{"compound": "FeAl3O6", "space_group": "Pna21", "method": "r2SCAN+U", "volume [Å³ per atom]": 9.4}
{"compound": "Hf2IrGe", "space_group": "Cm", "method": "r²SCAN", "volume [Å³ per atom]": 18.4}
{"compound": "Ca2MnSbO6", "space_group": "P21/m", "method": "r2SCAN+U", "volume [Å³ per atom]": 11.8}
{"compound": "BeCO3", "space_group": "I41/acd", "method": "r²SCAN", "volume [Å³ per atom]": 10.3}
{"compound": "Zn2Mn2TeO8", "space_group": "C2/m", "method": "r²SCAN", "volume [Å³ per atom]": 11.6}
{"compound": "BiZnO2I", "space_group": "P4mm", "method": "r2SCAN+rVV10", "volume [Å³ per atom]": 20.3}
{"compound": "Gd4Ir7Si6", "space_group": "Im-3m", "method": "PBE", "volume [Å³ per atom]": 17.0}
{"compound": "Na2ZrWN4", "space_group": "I-4", "method": "r²SCAN", "volume [Å³ per atom]": 15.9}
{"compound": "LiMnRe3O12", "space_group": "P1", "method": "r2SCAN+U", "volume [Å³ per atom]": 19.4}
{"compound": "Rb2MgSiS4", "space_group": "I-4", "method": "r2SCAN+rVV10", "volume [Å³ per atom]": 26.6}
{"compound": "Tl2PbTe2", "space_group": "R-3m", "method": "r2SCAN+rVV10", "volume [Å³ per atom]": 35.1}
{"compound": "KFeWO5", "space_group": "P321", "method": "r2SCAN+U", "volume [Å³ per atom]": 14.3}